{"compound": "Ta6Mo", "space_group": "C2/m, #12", "system": "(001) slab, 7.2 Å thick", "method": "GGA-PBEsol", "work function [eV]": 3.8}
{"compound": "ordered InSe0.5S0.5", "space_group": "P-6m2, #187", "system": "S_i⁰ center, 32-atom supercell, elemental reference states", "method": "LDA", "remark": "doubtful: it includes the strain energy of another functional's geometry", "formation enthalpy [eV]": 1.1}
{"compound": "WS2", "system": "sheet", "method": "optB86b-vdW", "VBM depth below vacuum [eV]": 5.9}
{"compound": "MoSTe", "space_group": "R3m, #160", "system": "sheet, 1 layer thick", "method": "LDA", "remark": "doubtful", "E_vac − E_CBM [eV]": 3.5}